Computed values

1. gas-phase reaction Mg(NEt2)2 + NH3 → Mg(NH2)(NEt2) + HNEt2: ωB97M-V//PBE0-D3(BJ) (remark: not checked against measurements) enthalpy of reaction at 298 K 3.1 kJ mol⁻¹, reaction Gibbs free energy at 298 K and 1 bar -8 kJ mol⁻¹, reaction Gibbs free energy at 500 K and 1 bar -18 kJ mol⁻¹, reaction Gibbs free energy at 700 K and 1 bar -28 kJ mol⁻¹
2. addition channel of the gas-phase OsO4 + BH3 reaction leading to OsH(O)3(BH2O): PBE0-D3(BJ)//ωB97X-D3(BJ) (remark: not checked against measurements) ΔH_rxn at 298 K -76.7 kJ mol⁻¹